DFT (r2SCAN) run on BiIn2Ni6Sb [No. 187], neutral Sb antisite on the In site, 30 atoms per supercell finished: mean outward relaxation of the nearest neighbours around the defect = -0.069 Å, maximum host-atom displacement = 0.110 Å
DFT-PBEsol run on Al4As3In2Sb3 [No. 156], neutral Sb antisite on the In site (next to 4 As), 48 atoms per supercell finished: mean outward relaxation of the nearest neighbours around the defect = 0.106 Å, maximum host-atom displacement = 0.116 Å
DFT (r2SCAN) run on In2Ga2P3Sb [P1], neutral P vacancy (next to 2 Ga and 2 In), 32-atom cell finished: mean outward relaxation of the nearest neighbours around the defect = -0.202 Å, maximum host-atom displacement = 1.087 Å
DFT (r2SCAN) run on BaLa4 [No. 139], neutral Ba antisite on the La site (next to 12 La), 25 atoms per supercell finished: mean outward relaxation of the nearest neighbours around the defect = 0.122 Å, maximum host-atom displacement = 0.167 Å
DFT (r2SCAN) run on As4HfPd4Zr2 [No. 1], neutral Pd antisite on the Zr site (5-fold site), 33 atoms per supercell finished: mean outward relaxation of the nearest neighbours around the defect = 0.008 Å, maximum host-atom displacement = 0.130 Å
DFT (r2SCAN) run on SnSi4Ge5 [Imm2], neutral Sn-on-Ge antisite (site 2 of 5), 30-atom cell finished: mean outward relaxation of the nearest neighbours around the defect = 0.128 Å, maximum host-atom displacement = 0.130 Å
DFT-PBEsol run on PtCoGe [P3m1], neutral Ge-on-Pt antisite (14-fold site), 36-atom cell (remark: doubtful) finished: mean outward relaxation of the nearest neighbours around the defect = 0.003 Å, maximum host-atom displacement = 0.220 Å
DFT (r2SCAN) run on Cu4HfIr [No. 216], neutral Cu antisite on the Ir site, 24 atoms per supercell finished: mean outward relaxation of the nearest neighbours around the defect = 0.001 Å, maximum host-atom displacement = 0.052 Å
DFT (r2SCAN) run on CrPd5Te [No. 123], neutral Te monovacancy, 28 atoms per supercell (remark: not the ground state) finished: mean outward relaxation of the nearest neighbours around the defect = -0.051 Å, maximum host-atom displacement = 0.051 Å
hybrid DFT (HSE06) run on HgSe2Zn [No. 31], neutral Se monovacancy (next to 1 Hg and 3 Zn), 32 atoms per supercell finished: mean outward relaxation of the nearest neighbours around the defect = -0.123 Å, maximum host-atom displacement = 1.919 Å
DFT (r2SCAN) run on C3Hf8N3S2 [No. 164], neutral C monovacancy (site 2 of 2), 48 atoms per supercell finished: mean outward relaxation of the nearest neighbours around the defect = 0.082 Å, maximum host-atom displacement = 0.098 Å
DFT (r2SCAN) run on Zn3Zr [No. 221], neutral Zn monovacancy, 32 atoms per supercell finished: mean outward relaxation of the nearest neighbours around the defect = 0.072 Å, maximum host-atom displacement = 0.189 Å